Computed values

Crystal & Method & Remark & Energy of a form that breaks surface bonds, relative to the lowest intact form [eV] \\
\hline
a 4-atom Rh cluster on Si(111), with one CH3 on each top Si atom & r2SCAN+rVV10 & this method missed its lab check; reactions weren't searched for, so a lower one may exist & -1.73 \\
Au_4 on TiN(111) with the next N plane completely substituted by O & r2SCAN+rVV10 & an idealized termination; this method missed its lab check; reactions weren't searched for, so a lower one may exist & -0.54 \\
supported cluster of 2 iridium atoms on bare β-Mo2N(001) & GGA-PBEsol & the same calculation in r2SCAN+rVV10 missed its lab check; reactions weren't searched for, so a lower one may exist & -1.56 \\
TiC(100)-supported Co_5 cluster (bare support) & r2SCAN+rVV10 & this method missed its lab check; reactions weren't searched for, so a lower one may exist & -0.17 \\
W ad-cluster of 6 atoms on Cu(111) & r2SCAN+rVV10 & this method missed its lab check; reactions weren't searched for, so a lower one may exist & -0.24 \\
Ir2 cluster adsorbed on monolayer MoTe2 & r2SCAN+rVV10 & this method missed its lab check; reactions weren't searched for, so a lower one may exist & -2.17 \\
3-atom Pd cluster on the bare (001) surface of tetragonal, β-Mo2N-type W2N & GGA-PBEsol & the surface is metastable, as it has a lower form; the same calculation in r2SCAN+rVV10 missed its lab check; reactions weren't searched for, so a lower one may exist & -0.47 \\
Ru_4 on the (101) surface of α-cristobalite SiO2 bearing 4.9 F atoms per nm² & r2SCAN+rVV10 & this method missed its lab check; reactions weren't searched for, so a lower one may exist & -0.70 \\
iron cluster (n = 2) on a bare monoclinic-phase HfO2(-111) substrate & r2SCAN+rVV10 & this method missed its lab check; reactions weren't searched for, so a lower one may exist & -0.02 \\
5-atom Mo cluster on bare Si0.5Ge0.5(100), with buckled dimers (p(2×2)) & r2SCAN+rVV10 & this method missed its lab check; reactions weren't searched for, so a lower one may exist & -1.36 \\